Calculated properties

aqueous Ge–H oxidation of Ge, modeled by the cluster Ge(GeH<sub>3</sub>)<sub>2</sub>F-H, with HO<sub>2</sub>⁻ as the oxidizing agent, 3 further explicit waters, etchant at 1 mol/L, multistep oxidation
functional: ωB97M-V/C-PCM//B3LYP-D4
remark: this method missed its lab check; no saddle was found, so a constrained structure stands in for it
Gibbs energy of activation Δ‡G for TS1 measured from the isolated reactants (formation of the Ge-O bond, 25 °C): 20.5 kJ mol⁻¹

ethylenediamine-promoted hydrolytic cleavage of the Si–N bond of SiF<sub>3</sub>-N(SiH<sub>3</sub>)<sub>2</sub> (a cluster representing silicon nitride) in water, 3 further explicit waters, etchant at 1 mol/L, associative path
functional: LC-ωPBE-D3(BJ)/SMD//B3LYP-D4
remark: this method missed its lab check; no saddle was found, so a constrained structure stands in for it
Gibbs energy of activation Δ‡G for TS1 measured from the isolated reactants (formation of the Si-O bond, 25 °C): 30.4 kJ mol⁻¹

splitting in aqueous solution, by the F⁻ anion with the NH<sub>4</sub>⁺ cation, of the Si–N bond in the SiF<sub>3</sub>-N(SiH<sub>3</sub>)<sub>2</sub> cluster used to model silicon nitride, 3 further explicit waters, etchant at 1 mol/L, its parts already together, associative path
functional: LC-ωPBE-D3(BJ)/SMD//B3LYP-D4
remark: this method missed its lab check; no saddle was found, so a constrained structure stands in for it; in ωB97M-V/SMD it lies below a neighboring minimum, so is no barrier from that side
Gibbs energy of activation Δ‡G for TS1 measured from the isolated reactants (formation of the Si-F bond, 25 °C): 27.6 kJ mol⁻¹

splitting of the silicon–chlorine bond of Si(SiH<sub>3</sub>)<sub>3</sub>–Cl (a cluster mimicking silicon etched with a halogen) by solvent water with assistance from NH<sub>3</sub>, 3 further explicit waters, etchant at 1 mol/L, associative path
functional: ωB97M-V/SMD//B3LYP-D4
remark: this method missed its lab check; no saddle was found, so a constrained structure stands in for it
Gibbs energy of activation Δ‡G for TS1 measured from the isolated reactants (formation of the Si-O bond, 25 °C): 29.4 kJ mol⁻¹

aqueous cleavage of the Si-Si bond of SiH-Si under the dimer of a nine-atom cage cut from Si(100) and capped with H (a cluster model of silicon) by HF, 3 further explicit waters, etchant at 1 mol/L, direct path with no adduct
functional: PBE0-D3(BJ)/SMD//B3LYP-D4
remark: this method missed its lab check; no saddle was found, so a constrained structure stands in for it
Gibbs energy of the first transition state relative to the separated reactants (Si-F forms, Si-Si breaks and 2 H transfers, 25 °C): 121.9 kJ/mol

the aqueous cleavage of the Si-Ge bond of Si(OSiH3)2(GeH3)-GeH3 (a cluster model of SiGe under its native oxide) by F⁻, 3 further explicit waters, etchant at 1 mol/L, associative path
functional: r²SCAN-D4/SMD//B3LYP-D4
remark: this method missed its lab check; in ωB97M-V/SMD it lies below a neighboring minimum, so is no barrier from that side
Gibbs energy of activation Δ‡G for TS1 measured from the isolated reactants (formation of the Si-F bond, 25 °C): 32.5 kJ mol⁻¹
ΔG(isolated reactants → TS3) at 25 °C with the Si-O bond forming in TS3: 36.4 kJ mol⁻¹
Gibbs free energy of the fourth transition state (H transfer) relative to the separated reactants at 25 °C: 20.5 kJ mol⁻¹

aqueous SiF<sub>3</sub>-OSiH<sub>3</sub> + OH⁻ reaction (Si–O cleavage, SiO<sub>2</sub> cluster model), 3 further explicit waters, etchant at 1 mol/L, associative path
functional: LC-ωPBE-D3(BJ)/SMD//B3LYP-D4
remark: this method missed its lab check; no saddle was found, so a constrained structure stands in for it; in ωB97M-V/SMD it lies below a neighboring minimum, so is no barrier from that side
ΔG at 25 °C from the separated reactants to the first transition state (Si–O bond formation with hydrogen transfer): 36.6 kJ mol⁻¹

F⁻-induced Si–O bond scission in the SiO<sub>2</sub> model cluster SiF<sub>3</sub>-OSi(OH)F<sub>2</sub> in water, 3 further explicit waters, etchant at 1 mol/L, associative path
functional: PBE0-D3(BJ)/SMD//B3LYP-D4
remark: this method missed its lab check; no saddle was found, so a constrained structure stands in for it
Gibbs activation energy ΔG‡ of TS1 measured from the separate reactants (2 H transfers with formation of the Si-O bond, 25 °C): 9.9 kJ mol⁻¹

SiGe cluster model SiH(GeH<sub>3</sub>)F-H undergoing Si-H oxidation by H<sub>2</sub>O<sub>2</sub> in water, 3 further explicit waters, etchant at 1 mol/L, multistep oxidation
functional: PBE0-D3(BJ)/SMD//B3LYP-D4
remark: this method missed its lab check; in ωB97M-V/SMD it lies below a neighboring minimum, so is no barrier from that side
ΔG at 25 °C from the separated reactants to the first transition state (Si–O bond formation with hydrogen transfer): 30.0 kJ mol⁻¹

hydrolysis of the Si–F bond of SiH<sub>3</sub>-F in water, 3 further explicit waters, in pure water, associative path
functional: ωB97M-V/SMD//B3LYP-D4
remark: this method missed its lab check; no saddle was found, so a constrained structure stands in for it; in ωB97M-V/SMD it lies below a neighboring minimum, so is no barrier from that side
Gibbs energy of activation Δ‡G for TS1 measured from the isolated reactants (formation of the Si-O bond, 25 °C): 19.8 kJ mol⁻¹

Si–C bond cleavage in the SiC or SiCO cluster model SiF<sub>3</sub>-CH<sub>2</sub>SiH<sub>3</sub> by F⁻ in aqueous solution, 3 further explicit waters, etchant at 1 mol/L, associative path
functional: ωB97M-V/SMD//B3LYP-D4
remark: this method missed its lab check; no saddle was found, so a constrained structure stands in for it; in ωB97M-V/SMD it lies below a neighboring minimum, so is no barrier from that side
Gibbs energy of activation Δ‡G for TS1 measured from the isolated reactants (formation of the Si-F bond, 25 °C): 30.7 kJ mol⁻¹

aqueous Si-F bond hydrolysis in the halogen-etched Si model cluster SiH<sub>2</sub>(SiH<sub>3</sub>)-F, 3 further explicit waters, in pure water, associative path
functional: r²SCAN-D4/SMD//B3LYP-D4
remark: this method missed its lab check; no saddle was found, so a constrained structure stands in for it
Gibbs energy of activation Δ‡G for TS1 measured from the isolated reactants (formation of the Si-O bond, 25 °C): 24.1 kJ mol⁻¹

Si(OSiH<sub>3</sub>)<sub>3</sub>-H + NH<sub>2</sub>O⁻ (Si-H cleavage in water, Si native oxide cluster model), 3 further explicit waters, etchant at 1 mol/L, associative path
functional: ωB97M-V/SMD//B3LYP-D4
remark: this method missed its lab check; in ωB97M-V/SMD it lies below a neighboring minimum, so is no barrier from that side
Gibbs energy of activation Δ‡G for TS1 measured from the isolated reactants (formation of the Si-O bond, 25 °C): 30.0 kJ mol⁻¹

aqueous-phase rupture of the Ge–Si linkage in GeH<sub>2</sub>(SiH<sub>3</sub>)-SiH<sub>3</sub>, a cluster mimicking SiGe, by OH⁻ in the presence of N(CH<sub>3</sub>)<sub>4</sub>⁺, 3 further explicit waters, etchant at 1 mol/L, its parts already together, direct path with no adduct
functional: LC-ωPBE-D3(BJ)/SMD//B3LYP-D4
remark: this method missed its lab check; no saddle was found, so a constrained structure stands in for it
free energy of activation for the first step (Ge–O bond formation with Ge–Si bond scission and H transfer) measured from the separated reactants at 25 °C: 120.9 kJ mol⁻¹

HO<sub>2</sub>⁻ oxidation of the germanium–hydrogen bond of GeF<sub>3</sub>-H in aqueous medium, 3 further explicit waters, etchant at 1 mol/L, multistep oxidation
functional: LC-ωPBE-D3(BJ)/SMD//B3LYP-D4
remark: this method missed its lab check; no saddle was found, so a constrained structure stands in for it; in ωB97M-V/SMD it lies below a neighboring minimum, so is no barrier from that side
Gibbs energy of activation Δ‡G for TS1 measured from the isolated reactants (formation of the Ge-O bond, 25 °C): 29.2 kJ mol⁻¹

aqueous Si(OSiH<sub>3</sub>)<sub>2</sub>F-OSiH<sub>3</sub> + H<sub>2</sub>PO<sub>4</sub>⁻ reaction (Si–O cleavage, SiO<sub>2</sub> cluster model), 3 further explicit waters, etchant at 1 mol/L, associative path
functional: PBE0-D3(BJ)/SMD//B3LYP-D4
remark: this method missed its lab check; in ωB97M-V/SMD it lies below a neighboring minimum, so is no barrier from that side
Gibbs energy of activation Δ‡G for TS1 measured from the isolated reactants (formation of the Si-O bond, 25 °C): 37.4 kJ mol⁻¹